- NiLuBC [P4/nmm]: r2SCAN meta-GGA formation energy per atom -0.64 eV atom⁻¹
- Sb4SiSe7 [P-3m1]: HSE06+D3 formation energy per atom -0.20 eV atom⁻¹
- Ti8Pb7SiO24 [Cm]: r2SCAN meta-GGA formation energy per atom -2.53 eV atom⁻¹
- InSb3Se6 [P21/m]: r2SCAN+rVV10 formation energy per atom -0.38 eV atom⁻¹